First-principles data

Experimentally, Ag (Fm-3m) has a resistivity of 1.6 μΩ cm (300 K). Within PBEsol, elemental silver (Ag) is found to have a bulk resistivity at room temperature of 1.6 micro-ohm cm.
In the lab, Hf (P63/mmc) shows a resistivity of 35.1 μΩ cm (hcp, 293 K). Within PBEsol, hcp Hf (P63/mmc) (remark: doubtful) is found to have a bulk resistivity at room temperature of 29.8 micro-ohm cm.
WTiC (P3m1, trigonal) was studied in r2SCAN (remark: doubtful), where its bulk resistivity at room temperature equals 76.9 micro-ohm cm.
Within PBEsol, NbZrN₂ (P6̄m2, hexagonal) is found to have a bulk resistivity at room temperature of 23.6 micro-ohm cm.